DFT results

Task: estimate the DFT (r2SCAN) result for Zr<sub>3</sub>PdSb<sub>7</sub> (Pnma, #62).
Answer: states at the Fermi level per eV per atom of its element (Zr 4d) 0.47, states at the Fermi level per eV per atom of its element (Pd 4d) 0.12, states at the Fermi level per eV per atom of its element (Sb 5s) 0.020 and states at the Fermi level per eV per atom of its element (Sb 5p) 0.18

Q: What does DFT (r2SCAN) give for Y2Au3Zn4Ga (P-4m2)?
A: The electrons per atom (filled shells, Y 4d) is 2.3, the band centre from the Fermi level (filled shells, Y 4d) is -2.44 eV, the electrons per atom (filled shells, Au 5d) is 9.7, the band centre from the Fermi level (filled shells, Au 5d) is -5.16 eV, the electrons per atom (filled shells, Zn 3d) is 10 and the band centre from the Fermi level (filled shells, Zn 3d) is -7.58 eV.

Q: What does r2SCAN+rVV10 give for SrYAuTe<sub>2</sub>S (Cmcm, #63)?
A: The formation energy is -1.50 eV/atom.

Task: estimate the DFT (r2SCAN) result for Hf<sub>2</sub>Ni<sub>2</sub>InSb (I-42d, #122).
Answer: distance to the next valence band 0.00 eV